Calculated properties

formula	space group	case	method	energy relative to the Cmm2 order [meV/atom]
orthorhombic ZrGe2SiO8	Imm2	-	rigid-ion Morse (force field)	2.997
CdZn3S2Te2	Amm2	Ima2 order	PBE+D3(BJ)	3.511